Calculated properties

transition-state theory on ωB97M-V//r²SCAN+rVV10 gives the reaction OMe* + MoOCl4 → Cl* + MoOCl3(OMe) on OCH₃-covered SiO₂(101) in the α-cristobalite phase with an areal density of 4.9 OCH₃/nm² (1.63 nm² cell, gas at 10 Pa) (remark: r2SCAN+rVV10 missed its lab check on sticking probabilities) an activation energy for reaction out of the adsorbed state from the Arrhenius equation at 250 °C of 1.47 eV, a log10 of the first-order rate constant for reaction of the adsorbed species, in s⁻¹, at 250 °C of -2.4, a log10 of the backward rate constant (s⁻¹) at 250 °C of 1.1 and a log10 of the reactive sticking coefficient at 250 °C of -13.0.
transition-state theory on HSE06-D3(BJ)//r²SCAN+rVV10 predicts that the reaction MoCl5 → MoCl4* + Cl* at a full inhibitor layer of 3-hexyne (bound by hexyne + H* → C6H11*; 2.8 per nm²) on native oxide of Co metal (wurtzite CoO(0001) model, 5.7 bridging OH groups per nm²) (1.40 nm² cell, gas at 10 Pa) (remark: not checked against measurements; from a constrained structure, not a true saddle; its electronic state is in doubt; the adsorbed precursor is ionized, so this holds only at about one per cell; with estimated vibrations) has an activation energy for reaction out of the adsorbed state from the Arrhenius equation at 400 °C of 1.29 eV, a log10 of the first-order rate constant for reaction of the adsorbed species, in s⁻¹, at 400 °C of 2.4 and a base-10 logarithm of the per-site forward rate in s⁻¹ at 400 °C, assuming no reverse reaction of -6.6.
transition-state theory on HSE06-D3(BJ)//r²SCAN+rVV10 gives the reaction [C6H6N]* + MoCl5 → Cl* + [C6H6N]MoCl4 at a full inhibitor layer of aniline (bound by aniline + OH* → C6H6N* + H2O; 3.3 per nm²) on hydroxylated hexagonal La2O3(0001), with 10.0 OH per nm² (1.20 nm² cell, gas at 10 Pa) (remark: not checked against measurements; from a constrained structure, not a true saddle; the adsorbed precursor is ionized, so this holds only at about one per cell; the constraint may raise the top; the slab has a lower form; the surface has many forms, and lower ones may exist; with estimated vibrations) an activation energy for reaction out of the adsorbed state from the Arrhenius equation at 400 °C of 0.49 eV and a log10 of the first-order rate constant for reaction of the adsorbed species, in s⁻¹, at 400 °C of 7.5.
transition-state theory on optB88-vdW//r²SCAN+rVV10 gives the reaction Si-H* + RuO4 → Si-(RuO4·H)* on Si₀.₅Ge₀.₅(100)-(2×1):H (1 H per dimer atom) (1.22 nm² cell, gas at 10 Pa) (remark: r2SCAN+rVV10 missed its lab check on sticking probabilities; a lower, reacted state exists; one random arrangement of the alloy) an activation energy for reaction out of the adsorbed state from the Arrhenius equation at 250 °C of 0.03 eV, a log10 of the first-order rate constant for reaction of the adsorbed species, in s⁻¹, at 250 °C of 12.1, a log10 of the backward rate constant (s⁻¹) at 250 °C of -7.6 and a log10 of the reactive sticking coefficient at 250 °C of -0.1.
transition-state theory on r²SCAN+rVV10 predicts that the reaction Ru(dmbd)(CO)3 → Ru(dmbd)(CO)2* + CO (Ru(dmbd)(CO)3 = tricarbonyl(2,3-dimethylbutadiene)ruthenium) on a-Si₂N₂O surface with 1.7 NH₂ nm⁻², 3.4 OH nm⁻² and 3.4 NH nm⁻² (1.18 nm² cell, gas at 10 Pa) (remark: this method missed its lab check on sticking probabilities; its edge-sharing tetrahedra may be unusually reactive; one patch of a glass that a learned potential made; the slab has a lower form) has an activation energy for reaction out of the adsorbed state from the Arrhenius equation at 250 °C of 1.66 eV, a log10 of the pre-exponential factor for the reaction from the adsorbed state in s⁻¹ at 250 °C of 13.2, a log10 of the first-order rate constant for reaction of the adsorbed species, in s⁻¹, at 250 °C of -2.8, a log10 of the backward rate constant (s⁻¹) at 250 °C of 10.2 and a log10 of the reactive sticking coefficient at 250 °C of -14.5.
transition-state theory on rev-vdW-DF2//r²SCAN+rVV10 gives the reaction ZrCp(NMe2)3 → Zr(C5H5)(NMe2)2* + NMe2* (ZrCp(NMe2)3 = (cyclopentadienyl)tris(dimethylamido)zirconium) at a full inhibitor layer of aniline (bound by aniline → C6H6N* + ½ H2; 4.5 per nm²), less one molecule per cell, on clean TiN(100) (1.78 nm² cell, gas at 10 Pa) (remark: not checked against measurements; with estimated vibrations) an activation energy for reaction out of the adsorbed state from the Arrhenius equation at 250 °C of 1.99 eV, a log10 of the first-order rate constant for reaction of the adsorbed species, in s⁻¹, at 250 °C of -11.1, a log10 of the backward rate constant (s⁻¹) at 250 °C of -5.2 and a log10 of the reactive sticking coefficient at 250 °C of -24.4.
transition-state theory on ωB97M-V//r²SCAN+rVV10 predicts that the reaction [C8H17O3P]H* + Ru(EtCp)2 → [C8H17O3P]Ru(EtCp)* + EtCpH (Ru(EtCp)2 = bis(ethylcyclopentadienyl)ruthenium) at a full inhibitor layer of octylphosphonic acid (bound by OctPO3H2 + NH2* → PC8H18O3* + NH3; 4.3 per nm²), less one molecule per cell, on amorphous Si3N4 with 4.3 NH2 and 4.3 NH per nm² (1.16 nm² cell, gas at 10 Pa) (remark: not checked against measurements; from a constrained structure, not a true saddle; its edge-sharing tetrahedra may be unusually reactive; one patch of a glass that a learned potential made; the reference layer relaxed to a lower form; the slab has a lower form; with estimated vibrations) has an activation energy for reaction out of the adsorbed state from the Arrhenius equation at 250 °C of 1.78 eV, a log10 of the first-order rate constant for reaction of the adsorbed species, in s⁻¹, at 250 °C of -4.2, a log10 of the backward rate constant (s⁻¹) at 250 °C of 10.5 and a base-10 logarithm of the per-site forward rate in s⁻¹ at 250 °C, assuming no reverse reaction of -12.4.
transition-state theory on r²SCAN+rVV10 gives the reaction Si(OH)(OtBu)3 → Si(OtBu)3* + OH* (Si(OH)(OtBu)3 = tris(tert-butoxy)(hydroxy)silane) at a full inhibitor layer of (dimethylamino)trimethylsilane (bound by SiMe3(NMe2) → SiC5H14N* + ½ H2; 2.0 per nm²), less one molecule per cell, on clean (110) surface of tungsten (1.48 nm² cell, gas at 10 Pa) (remark: not checked against measurements; with estimated vibrations) an activation energy for reaction out of the adsorbed state from the Arrhenius equation at 250 °C of 1.13 eV, a log10 of the pre-exponential factor for the reaction from the adsorbed state in s⁻¹ at 250 °C of 11.5, a log10 of the first-order rate constant for reaction of the adsorbed species, in s⁻¹, at 250 °C of 0.5, a log10 of the backward rate constant (s⁻¹) at 250 °C of 1.4 and a base-10 logarithm of the per-site forward rate in s⁻¹ at 250 °C, assuming no reverse reaction of -2.4.